Sn2SSe [Amm2, orthorhombic], 2D slab, 3 ML / LDA (remark: doubtful) / hole mass (harmonic mean over directions) 0.132 m_e
LaPbBaPO6 [F-43m, cubic] / RPBE (remark: doubtful) / hole mass (harmonic mean over directions) 1.998 m_e
BaAl2B2O7 [R32] / GGA-PBEsol (remark: doubtful) / hole mass (harmonic mean over directions) 5.060 m_e
Bi2Te2Se [R-3m, rhombohedral], 2D slab, 2 ML / GGA-PBE / hole mass (harmonic mean over directions) 0.253 m_e
Al6PAs5 [Pm, monoclinic] / mBJ / hole mass (harmonic mean over directions) 0.328 m_e
Al3In2As4P [Imm2, orthorhombic] / PBE+D3 / hole mass (harmonic mean over directions) 0.355 m_e
SnHf2S6 [C2/m, monoclinic], 2D slab, 2 ML / rev-vdW-DF2 / hole mass (harmonic mean over directions) 0.408 m_e
CdGeBr4Cl2, sheet / GGA-PBEsol (remark: doubtful) / hole mass (harmonic mean over directions) 2.054 m_e
Al12P9Sb2As [Cm, monoclinic] / GGA-PBE / hole mass (harmonic mean over directions) 0.303 m_e / energy of mixing from Al4P3As and Al4P3Sb in the R3m structure -0.806 meV/atom
PbZr2SiO8 [I-4m2, tetragonal] / GGA-PBEsol (remark: doubtful) / hole mass (harmonic mean over directions) 1.500 m_e
GaIn5As2P4 [Pm, monoclinic] / WC / hole mass (harmonic mean over directions) 0.091 m_e
Zr2NiPtGe2 [P-4m2] / GGA-PBEsol / hole mass (harmonic mean over directions) 0.535 m_e
GaInSSe [Cm, monoclinic] / vdW-DF2 / hole mass (harmonic mean over directions) 0.206 m_e
B8As4Bi3Sb [I-4m2, tetragonal] / GGA-PBE / hole mass (harmonic mean over directions) 0.192 m_e / energy of mixing from B2AsSb and B2AsBi in the P-4m2 structure 3.110 meV/atom
Ga2Li2S3O [Pc, monoclinic] / GGA-PBEsol (remark: doubtful) / hole mass (harmonic mean over directions) 1.701 m_e
beta-PbO [Pbcm, orthorhombic], 2D slab, 1 layer thick / GLLB-SC / hole mass (harmonic mean over directions) 1.904 m_e
2H-WTe2 [P63/mmc, hexagonal], 2D slab, 1 layer thick / GGA-PBE / hole mass (harmonic mean over directions) 0.418 m_e
K4Na2MnCl8 [I4/mmm] / GGA-PBEsol (remark: doubtful) / hole mass (harmonic mean over directions) 7.710 m_e
Cd3Br4Cl2 [P-1, triclinic] / LDA (remark: doubtful) / hole mass (harmonic mean over directions) 1.179 m_e
Pb5S4Se [Immm, orthorhombic] / GGA-PBE (remark: doubtful) / hole mass (harmonic mean over directions) 0.144 m_e
Ga3InSbP3 [R3m, rhombohedral] / WC (remark: doubtful: the gap is so narrow that the bands may be inverted) / hole mass (harmonic mean over directions) 0.285 m_e
Si2Se3S [Cm, monoclinic] / PBE+D3(BJ) / hole mass (harmonic mean over directions) 1.339 m_e / energy of mixing from SiSe2 and SiS2 in the Ibam structure 3.635 meV/atom
MoWSe4 [C2/m, monoclinic] / PBE+D3(BJ) / hole mass (harmonic mean over directions) 0.897 m_e
InGaS3 [R3c] / SCAN / hole mass (harmonic mean over directions) 0.624 m_e
W2MoS6 [Cm, monoclinic] / PBE+D3(BJ) / hole mass (harmonic mean over directions) 0.749 m_e
AlGaAsSb [P3m1, trigonal] / GGA-PBE / hole mass (harmonic mean over directions) 0.138 m_e
Ga2In2Al4Te3Se5 [Pm, monoclinic] / LDA / hole mass (harmonic mean over directions) 0.311 m_e
Mo3S4Se2 [Cm] / r²SCAN / hole mass (harmonic mean over directions) 0.721 m_e
Sn2ZrS6, 2D slab / rSCAN / hole mass (harmonic mean over directions) 0.411 m_e
PbSnMg2O4 [I4mm, tetragonal] / PBE+D3(BJ) / hole mass (harmonic mean over directions) 0.821 m_e / highest zone-centre vibration of the computed cell 605.5 cm⁻¹
PtRb2Cl3Br3 [R3m, rhombohedral] / r2SCAN+D3(BJ) (remark: doubtful) / hole mass (harmonic mean over directions) 1.532 m_e
PbSnBa4O8 [P2/m, monoclinic] / GGA-PBE / hole mass (harmonic mean over directions) 1.759 m_e / shear modulus (Hill average) 32.86 GPa / Young's modulus (Hill average) 87.16 GPa / highest zone-centre vibration of the computed cell 526.2 cm⁻¹ / energy of mixing from Ba2PbO4 and Ba2SnO4 in the Pbam structure 3.371 meV/atom / Poisson's ratio (Hill average) 0.326